| Formula | Space group | Functional | Re(ε) at 633 nm | Imaginary dielectric function ε$_2$(633 nm) |
|---|---|---|---|---|
| Ru2ZnSi2 | P4/mbm | r²SCAN | 0.36 | 11 |
| SrLaGa2 | P21/m | r²SCAN | 5.2 | 15 |
| Sr3GeN | Pm-3m | r2SCAN+rVV10 | 4.3 | 1.4 |
| monoclinic Y$_4$NiAl | P2$_1$/m | r²SCAN | -0.89 | 18 |
| orthorhombic La$_5$Ni$_2$Al$_3$ | Cmcm | r²SCAN | -2.0 | 22 |
| orthorhombic Mg$_5$GaAl$_2$ | Cmcm | r²SCAN | -36 | 17 |
| tetragonal Sc$_5$CBi$_2$Sb | P4/mmm | r²SCAN | 7.4 | 13 |
| cubic ZrNi$_4$Ru | F-43m | r²SCAN | -1.5 | 23 |
| hexagonal Ta$_4$GeSiC$_2$ | P-6m2 | r²SCAN | 4.4 | 25 |
| tetragonal Ti$_2$WGa$_2$ | P4/mbm | r²SCAN | 6.1 | 18 |
| SrCuZn2 | R-3m | r²SCAN | -8.2 | 8.0 |
| Mg4AuSn3 | P4/mmm | r²SCAN | -25 | 15 |
| cubic Sc$_3$Rh$_4$Ga$_8$ | Fm-3m | r²SCAN | 2.1 | 15 |
| hexagonal La$_3$RuTl | P6$_3$/m | r²SCAN | -3.8 | 17 |
| Er3Pd8Sb4 | Fm-3m | r²SCAN | 1.4 | 12 |
| cubic YRuIn$_3$ | Pm-3m | r²SCAN | 2.8 | 24 |
| monoclinic Y$_2$ON | C2/c | r²SCAN | -5.1 | 0.87 |
| hexagonal Hf$_3$Ti$_2$Sb$_3$ | P6$_3$/mcm | r²SCAN | 4.6 | 18 |
| trigonal Zr$_2$Pd$_4$In$_3$ | P-3m1 | r²SCAN | 4.4 | 15 |
| orthorhombic Mg$_3$RhIn | Cmcm | r²SCAN | -6.8 | 17 |
| Hf2TiZn5 | I4/mmm | r²SCAN | -1.6 | 24 |
| tetragonal Ca$_3$Zn$_2$In | P4/mmm | r²SCAN | -4.2 | 11 |
| TaPt9Cu2 | P4/mmm | r²SCAN | -8.0 | 39 |
| tetragonal V$_3$Mn$_2$Fe | P4/mmm | r²SCAN | 7.6 | 20 |